Computed values

tetragonal FeAg₃O₄ (I-42m) | r²SCAN+U | density 6.27 g/cm³
tetragonal IrTa₂Ti (P4₂/mmc), 193Ir Mössbauer spectrum | r²SCAN | isomer shift against Ir metal (Ir) 1.59 mm/s
monoclinic ScNbP₂O₁₂S (Cc) | r²SCAN + SOC | r2SCAN gap with the coupling 3.06 eV
monoclinic AlZn₄Cu₃ (C2/m) | r²SCAN | electrons per atom (filled shells, Cu 3d) 9.8 | band centre from the Fermi level (filled shells, Cu 3d) -3.83 eV | electrons per atom (filled shells, Zn 3d) 10 | band centre from the Fermi level (filled shells, Zn 3d) -8.08 eV | electrons per atom (filled shells, Al 3p) 3.0 | band centre from the Fermi level (filled shells, Al 3p) -4.38 eV
tetragonal AlZn₃Cu₄La₂ (P-4m2) | r²SCAN | mean Bader charge (La) 1.49 e | mean Bader charge (Cu) -0.80 e | mean Bader charge (Zn) -0.22 e | mean Bader charge (Al) 0.87 e
orthorhombic Ni₆Y₅ (Cmmm) | r²SCAN | absorption of a small sphere in water (400 to 700 nm) 16 μm²/μm³ | absorption of a small sphere in water (700 to 1350 nm) 4.8 μm²/μm³
tetragonal Ir₃MgSr₂As₄ (P-4m2) | r²SCAN | interband ε2 (0.5 eV) 53 | interband ε2 (0.75 eV) 41 | interband ε2 (1 eV) 29 | interband ε2 (1.25 eV) 18 | interband ε2 (1.5 eV) 12 | interband ε2 (2 eV) 7.8
Zn3In5 (Cmmm) | r²SCAN | interband ε2 (0.5 eV) 138 | interband ε2 (0.75 eV) 80 | interband ε2 (1 eV) 51 | interband ε2 (1.25 eV) 30 | interband ε2 (1.5 eV) 23 | interband ε2 (2 eV) 14
tetragonal In₃Pt₁₂Zr (P4/mmm) | r²SCAN | reflectance (450 nm) 59 % | reflectance (550 nm) 66 % | reflectance (633 nm) 62 % | reflectance (650 nm) 61 %
monoclinic GaZn₁₁La (C2/m) | r²SCAN | mean Bader charge (La) 1.36 e | mean Bader charge (Zn) -0.10 e | mean Bader charge (Ga) -0.27 e
monoclinic PdAgP₂O₇ (C2) | r²SCAN | mean Bader charge (Ag) 1.02 e | mean Bader charge (Pd) 1.34 e | mean Bader charge (P) 3.87 e | mean Bader charge (O) -1.44 e
La2Pd3InSn4 (P-4m2) | r²SCAN | absorption of a small sphere in water (400 to 700 nm) 17 μm²/μm³ | absorption of a small sphere in water (700 to 1350 nm) 6.7 μm²/μm³
PdIrF6 (R-3) | r²SCAN shifted to the HSE06 gap | refractive index at long wavelengths 2.03 | electronic permittivity 4.13 | refractive index at 589 nm 2.43 | birefringence at long wavelengths 0.146 | birefringence at 589 nm 0.469 | onset of direct absorption at 1 per μm 2.04 eV
GdYCF2 (P3m1) | r²SCAN | net moment 0.0 μB per atom
orthorhombic LaBa₃Te₄ (Cmmm) | r²SCAN+rVV10 | elastic constant (C44) 12.6 GPa | elastic constant (C55) 44.2 GPa | elastic constant (C66) 12.9 GPa
tetragonal Ir₄CoV₅ (P4/mmm) | r²SCAN | electrons per atom (filled shells, V 3d) 3.9 | band centre from the Fermi level (filled shells, V 3d) -2.22 eV | electrons per atom (filled shells, Co 3d) 7.7 | band centre from the Fermi level (filled shells, Co 3d) -2.71 eV | electrons per atom (filled shells, Ir 5d) 7.9 | band centre from the Fermi level (filled shells, Ir 5d) -3.63 eV
monoclinic ZnRhBa₂ (P2₁/m) | r²SCAN | mean Bader charge (Ba) 1.04 e | mean Bader charge (Rh) -1.53 e | mean Bader charge (Zn) -0.55 e
cubic SnPdNiTi (F-43m) | r²SCAN | volume 15 Å³ per atom
HfPd5Pt6 (P2/m) | r²SCAN | mean Bader charge (Hf) 1.98 e | mean Bader charge (Pd) 0.02 e | mean Bader charge (Pt) -0.35 e
AgZn6Ga (Amm2) | r²SCAN | states at the Fermi level per eV per atom of its element (Ag 4d) 0.049 | states at the Fermi level per eV per atom of its element (Zn 3d) 0.009 | states at the Fermi level per eV per atom of its element (Ga 4s) 0.081 | states at the Fermi level per eV per atom of its element (Ga 4p) 0.39
Ca2PtTe4O10Cl2 (P-1) | r²SCAN | energy of formation -1.6 eV per atom
monoclinic CuCaNa₂F₆ (P2₁/c) | r²SCAN+U | nearest neighbours (Cu–F) 1.93 Å | nearest neighbours (Ca–F) 2.22 Å | nearest neighbours (Na–F) 2.25 Å
tetragonal HfFeSr₂O₆ (P4/mmm) | r²SCAN | mean spins with what they induce (Fe) 3.93 μB
EuMn4Al8 (I4/mmm) | r²SCAN | site moments (Eu) -6.73 μB | site moments (Mn) 3.00 μB
triclinic C₃₂H₂₈CuN₄O₈ (P-1) | r²SCAN+rVV10 | electron density of states mass 4.6 m_e | effective density of conduction states at 300 K 2.5e+20 per cm³ | distance to the next conduction band of its spin 0.10 eV | distance to the conduction bottom of the other spin 0.02 eV | hole density of states mass 14 m_e | effective density of valence states at 300 K 1.3e+21 per cm³
GdPt2InSi (P4/nmm) | r²SCAN | plasma frequency 4.56 eV | rms Fermi velocity 5.21 ×10⁵ m/s | resistivity times mean free path 13.0 ×10⁻¹⁶ Ω m² | lowest plasma frequency 3.82 eV | highest plasma frequency 4.89 eV | resistivity times mean free path along best axis 11.2 ×10⁻¹⁶ Ω m²
trigonal SnInSe (P-3m1) | r²SCAN+rVV10 | sunlight absorbed by an opaque piece 67 % | daylight through a 10 nm film 41 % | width of hyperbolic range 0.00 eV | mean interband ε2 from 800 to 2500 nm 1.5
rhombohedral ZnPt₆Ba₂P (R-3m) | r²SCAN | permittivity at 633 nm (ε1) 6.5 | permittivity at 633 nm (ε2) 17
triclinic C₁₈H₁₈N₂ (P-1) | r²SCAN+rVV10 | nearest neighbours (C–H) 1.07 Å | nearest neighbours (C–C) 1.21 Å | nearest neighbours (C–N) 1.33 Å
monoclinic Ag₂CaSiF₈ (P2/m) | r²SCAN | electron mass (along c) 0.62 m_e | electron mass (along b) 0.63 m_e | electron mass (normal to the bc plane) 0.72 m_e
tetragonal NiCo₂FeN (P4/mmm) | r²SCAN | colour CIELAB (L*) 76 | colour CIELAB (a*) 1 | colour CIELAB (b*) 0.00 | colour CIELAB (C*) 1
Na2Be2Si3O9 (Pnma) | r²SCAN | hole mass (along b) 3.5 m_e | hole mass (along a) 3.7 m_e | hole mass (along c) 11 m_e